Computed values

With MACE-MPA-0+D3(BJ) (machine-learned potential), we obtain for a neutral O vacancy in corundum-type Ga2O3 (40-atom cell, Ga-rich) a defect formation enthalpy ΔH_f of 1.70 eV.